Computed values

Compound	Symmetry	Case	Method	Remark	Result
Au2Al (010)	Cmc21	4.4 Å thick layer	HSE06	doubtful: it includes the strain energy of another functional's geometry	specific surface energy 1.04 J m-2
MoNiAl10	R-3	Pd substituting for Ni, 1 in 4	PBEsol	-	substitutional energy -0.69 eV
AsP3	R3	-	HSE06	-	theoretical max. energy gap near EF 1.780 eV; theoretical energy of the lowest unoccupied state relative to the highest occupied state 1.780 eV
VPt (101)	P4/mmm	6.6 Å thick layer	r2SCAN+D3(BJ)-ATM	-	work function φ 5.04 eV
BaCa2LaAg4	R-3m	neutral La-on-Ag antisite (next to 6 Ag, 3 Ba, 4 Ca and 1 La), 32-atom cell, from the pure elements	r2SCAN+D3(BJ)-ATM	-	defect formation enthalpy ΔHf 1.60 eV
In4AlPSb4	R3m	neutral Sb vacancy defect (v_Sb) (site 3 of 4), 30 atoms per supercell	HSE06	-	DOS within ~0.4 eV of EF 0.099 states/eV per atom
trirhenium nonaiodide	P21/m	S replacing I (S_I) (site 3 of 6), 1 out of 18	SOGGA	doubtful: it includes the strain energy of another functional's geometry	substitutional energy 0.83 eV
YCo2AlC (100)	Cmcm	3.8 Å thick layer	r2SCAN	-	mean nearest-neighbor separation 1.998 angstrom; film thickness t from the outermost nuclear positions 2.592 angstrom; shortest interatomic distance d_min 1.707 angstrom
Sc4PdGa3	P4/mmm	-	PET-OMat-S (machine-learned potential)	-	cell volume per atom 18.8 Å³/atom
HfCoSi3 (100)	Cmmm	7.6 Å thick layer	HISS	-	work function φ 4.79 eV
MgCd2STe2	Cm	-	PET-MAD-S 1.6 (machine-learned potential)	-	lowest q = 0 optical phonon frequency ν_opt (minus sign if imaginary) 38.22 cm-1
Cu2PS4	I-42m	-	MACE-MPA-0 (machine-learned potential)	-	elastic stiffness c44 28.48 GPa; isotropic Poisson ratio (VRH) 0.292; polycrystalline longitudinal sound velocity 4.227 km/s; shear sound speed (polycrystalline) 2.289 km/s; Debye temperature ΘD from the average sound velocity 282.2 K
Fr2TaOCl5	I4mm	Br replacing Cl (Br_Cl) (site 2 of 2), 1 out of 20	HSE06	-	a 7.322 angstrom; unit-cell parameter c 11.26 angstrom; mean shortest interatomic distance from the doping site 2.582 angstrom; relative change in volume per atom 0.490 %
Cd2SnO4	Pbam	Cr substituting for Sn, 1 in 4	PBEsol	doubtful	theoretical max. energy gap near EF 0.493 eV
Ti2NbGe6 (001)	C222	6.7 Å thick layer	r2SCAN	-	work function φ 4.26 eV
WMoTe4	Cmm2	two-dimensional crystal, 3-layer	rev-vdW-DF2	-	theoretical band-gap energy 1.04 eV
CsRbCa2As2	P4mm	-	PET-OMAD-S (machine-learned potential)	-	cell volume per atom 34.9 Å³/atom
Hf3TaMn4 (110)	P4/mmm	10.9 Å thick layer	PBEsol	-	specific surface energy 2.51 J m-2
Sn2PtS6	C2/m	two-dimensional crystal, 2-layer	optB86b-vdW	-	ionization energy 6.43 eV
NbRh	-	(001)-cut slab, ≈11 Å thick, Nb → V substitution at the outermost Nb sites	optB86b-vdW+SOC	-	DOS within ~0.2 eV of EF 1.024 states/eV per atom; largest local spin magnetic moment μ_spin 1.289 μB; maximum absolute local orbital moment 0.019 μB
chromium aluminium carbide	R3m	vanadium replacing Cr (site 2 of 2), 1 out of 14	HSE06	-	DOS within ~0.4 eV of EF 0.365 states/eV per atom
Hf3Co2NiSi3 (11-20)	P3m1	5.9 Å thick layer	r2SCAN+rVV10	-	work function φ 4.21 eV
AlB2-type terbium diboride (10-11)	-	9.0 Å thick layer	PBEsol	-	specific surface energy 2.00 J m-2
HMnNiO3	Cmc21	neutral Ni vacancy defect (v_Ni), 24 atoms per supercell	r2SCAN+rVV10	-	net spin magnetic moment per cell 2 μB; largest local spin magnetic moment μ_spin 3.273 μB